Calculated properties

Crystal; Space group; System; Method; Remark; Result
amorphous In-Zn oxide (In:Zn = 1:3); -; "Zn atom (bonded to 4 O; 2.92 Å from the defect) at interstitial H (charge +1; as a hydroxyl; nearest metals Zn at 2.5 Å, In at 2.6 Å, Zn at 2.6 Å, Zn at 2.6 Å and Zn at 2.6 Å)"; LAK on r2SCAN geometries; "such values missed their lab check; a learned potential made the glass"; zinc-67 quadrupolar coupling C_Q 18.3 MHz
amorphous SiO2 surface bearing 4.1 OH groups per nm²; -; "reaction [C4H9O3P]H* + HfI4 → [C4H9O3P]HfI3* + HI at a full inhibitor layer of butylphosphonic acid (bound by BuPO3H2 + OH* → PC4H10O3* + H2O; 3.4 per nm²), A = 1.45 nm² per cell"; ωB97M-V//r2SCAN+rVV10; "not checked against measurements; a chelated product may be lower; one patch of a glass that a learned potential made; the slab has a lower form"; "adsorbed-product state energy with respect to the isolated reactants -2.16 eV; ΔE_rxn (separated reactants → separated products) -1.51 eV"
Cl-covered Ru(0001) at a coverage of 11.9 Cl atoms/nm², starting from the clean surface; -; surface area of 0.76 nm² per cell; r2SCAN+rVV10; from a provisional projection; "⟨ICOHP⟩ of the Cl–Ru bonds of an fcc-site Cl adatom bonded to 3 Ru -1.89 eV; Cl–Ru bond order ⟨ICOBI⟩ for added Cl with 3-fold Ru coordination in an fcc hollow 0.26"
diamond cubic Si; Fd-3m; C on Si's site next to Sb on Si's site, charge -1, Cs but nearly C3v symmetry, local vibrational mode: the 2nd highest of 2; r²SCAN; -; "Δω_harm (¹²C→¹³C at defect C) -23.5 cm-1; ²⁸Si→³⁰Si isotope shift of the harmonic frequency for one Si atom 1.89 Å from the defect's C -2.8 cm-1"
Ba-substituted perovskite SrTiO3 (3 Ba on Sr sites per 4 formula units); -; lowest arrangement found, (001) film at +2% biaxial strain, space group Pmm2; r2SCAN+rVV10; "not checked against measurements; for one orientation of the dopants"; maximum displacement of oxygen atoms from their ideal sites 0.06 Å
m-phase HfO2(010) film between TiN(001) contacts; -; "N on O's site (2.1 Å into the monoclinic HfO2(010) from the electrode's outer plane; nearest its centre are N at 0.0 Å, Ti at 1.9 Å and Hf at 1.9 Å) in a stack"; PBEsol on r2SCAN geometries; "atoms' shifts narrowly missed their lab check; one small model of the interface; the stack has a lower, rebuilt form; includes a wider rearrangement of the stack; atoms move off their sites"; "defect-induced initial-state O 1s CLS of a single atom at 2.9 Å from the centre of the defect 0.38 eV; change in N 1s binding energy on introducing the defect (initial-state model, single atom, lower in value of 2 kinds of site 3.0 Å from the defect centre) -0.38 eV; defect-induced chemical shift of the nitrogen 1s binding energy (initial state, one atom, higher-valued of 2 environments at 3.0 Å from the defect centre) -0.26 eV; defect-induced initial-state O 1s CLS of a single atom at 3.1 Å from the centre of the defect 0.84 eV; defect-induced initial-state N 1s CLS of a single atom at 3.1 Å from the centre of the defect 0.04 eV; defect-induced initial-state O 1s CLS of a single atom at 3.2 Å from the centre of the defect -0.11 eV"
gaseous Fe(CO)3(NH3)⁻; -; anion of: amminetricarbonyliron; ωB97M-V//ωB97X-D3(BJ); spin-contaminated; spin multiplicity of the ground state 2
the gas-phase dissociative electron attachment e⁻ + SiH3(iBu) → SiH2(iBu)⁻ + H; -; -; ωB97M-V//ωB97X-D3(BJ); not checked against measurements; thermodynamic energy threshold E_thr at 0 K 2.64 eV
Ru2Si; Pnma; free-standing [010] nanowire (d = 0.45 nm), modeled as a periodic Ru3Si2 cell of 5 atoms; r²SCAN; "magnetic here, unlike the bulk, perhaps spuriously; a lower magnetic state may have been missed"; "largest local magnetic moment on any atom 1.21 Bohr magnetons; algebraically smallest magnetic moment on any atom (largest moment defined as positive) -0.07 Bohr magnetons; Σμ_i over all atoms in the 5-atom cell 1.45 Bohr magnetons"
gas-phase reaction Ti(NHMe)(NMe2)3 → TiH(NMe2)3 + HN=CH2; -; -; PBE0-D3(BJ); not checked against measurements; "ΔH^‡(298 K), single step 215.6 kJ mol⁻¹; entropy of activation at 298 K and 1 bar (one step) -21 J/(mol K)"
beta-Ga2O3; -; carbon-for-oxygen substitution next to a nitrogen-for-oxygen substitution, charge +1, on the O site with 3 Ga at 1.84 to 1.94 Å, atom: C with 1 N at 1.30 Å and 2 Ga at 1.96 to 2.06 Å, part of the defect; HSE06 ΔSCF on r2SCAN geometries; such values missed their lab check; C 1s core-level binding energy shift relative to interstitial C in charge state +4 -7.83 eV
CuAu-I GaAlAs2; -; fluorine interstitial, alloy with an ordered atomic arrangement; DD-RSH-CAM; "a lower state may be missing; this method missed its lab check"; "highest stable charge q 1 e; minimum stable charge state -1 e"